formula	space group	case	method	result
In$_{2}$Hf$_{2}$C	R-3m, #166	-	r²SCAN	lattice constant a 3.330 Å; c-axis lattice parameter 30.35 Å; crystallographic density D$_{x}$ 10.23 g cm⁻³; mean NN distance 2.481 Å; minimum distance from In to its nearest neighbors 2.798 Å; longest In bond length in the first coordination shell 3.330 Å
magnesium indate	Cmce, #64	using the MgLa$_{2}$O$_{4}$ cell parameters	r²SCAN	calculated minimum direct band gap 0.662 eV
Li2Ti7Nb6O30	P3	-4.5% uniaxial strain along [1-100]	DD-PBE0	calculated minimum direct band gap 4.161 eV
Co2AlSn2	P-3m1	-	GGA-PBEsol	density of states N(E) averaged over approximately E$_{F}$ ± 0.2 eV 0.347 states/eV per atom